## Hf3ZrO8 [I-42m], Cu substituting for Hf (site 1 of 2), 1 in 6
SCAN results
total magnetization of the cell: 1 μB
largest single-site spin moment (m_max): 0.427 μB

## ordered Ge0.25Sn0.75O2 [Immm], P_O center (site 3 of 3), 1/16 substitution
r2SCAN+rVV10 results
total magnetization of the cell: 1 μB
largest single-site spin moment (m_max): 0.399 μB